DFT results

monoclinic IGZO (P2/m, No. 10), N substitutional on O, ordered cations, at the O site with nearest neighbours 2 Ga + 2 Zn (d_avg = 1.99 Å), spin moment 2 μB in the +3 charge state and 1 μB in the +2 charge state by HISS (remark: one charge is never the lowest (negative U); the spin is unsure; an unsure charge correction; such values missed their lab check) -> energy released on relaxing charge state +3 from the equilibrium geometry of charge state +2 to its own 1.54 eV, Huang–Rhys factor for lattice relaxation after the charge-state change +2 → +3, evaluated in charge state +3 64, 1D effective phonon energy ħΩ, charge +3, +3/+2 CCD 21 meV, energy released on relaxing charge state +2 from the equilibrium geometry of charge state +3 to its own 1.78 eV, Huang–Rhys factor for lattice relaxation after the charge-state change +3 → +2, evaluated in charge state +2 65, 1D effective phonon energy ħΩ, charge +2, +3/+2 CCD 25 meV